Simulation summary

When the junction between In0.125Al0.0625Ga0.8125Sb and In0.875Al0.0625Ga0.0625As, (001) orientation, at the in-plane lattice constant of GaSb is calculated with HSE06+SOC, the conduction band step from In0.125Al0.0625Ga0.8125Sb to In0.875Al0.0625Ga0.0625As is -0.802 eV, the valence band step from In0.875Al0.0625Ga0.0625As to In0.125Al0.0625Ga0.8125Sb is 0.595 eV, the calculated bandgap of In0.125Al0.0625Ga0.8125Sb is 0.539 eV and the calculated bandgap of In0.875Al0.0625Ga0.0625As is 0.332 eV.

We ran HSE06+SOC on the junction between InGaAs (In content 75%) and GaAsSb (Sb content 43.75%), (001) orientation, at the in-plane lattice constant of InP and found that its conduction band step from In0.75Ga0.25As to GaAs0.5625Sb0.4375 is 0.524 eV, its valence band step from GaAs0.5625Sb0.4375 to In0.75Ga0.25As is -0.282 eV, its calculated bandgap of In0.75Ga0.25As is 0.448 eV and its calculated bandgap of GaAs0.5625Sb0.4375 is 0.690 eV.

When the junction between Zn0.25Cd0.75S0.5Se0.5 and Hg0.125Mg0.875S0.3125Se0.6875, (001) orientation, at the in-plane lattice constant of InP is calculated with HSE06+SOC, the conduction band step from Zn0.25Cd0.75S0.5Se0.5 to Hg0.125Mg0.875S0.3125Se0.6875 is 0.578 eV, the valence band step from Hg0.125Mg0.875S0.3125Se0.6875 to Zn0.25Cd0.75S0.5Se0.5 is 0.361 eV, the calculated bandgap of Zn0.25Cd0.75S0.5Se0.5 is 1.846 eV and the calculated bandgap of Hg0.125Mg0.875S0.3125Se0.6875 is 2.784 eV.

We ran a dielectric-dependent hybrid+SOC on SrHfO3/LaScO3 on BaZr0.5Ti0.5O3(001) (remark: this method failed a lab check: barrier for electrons) and found that its conduction band step from SrHfO3 to LaScO3 is 0.197 eV.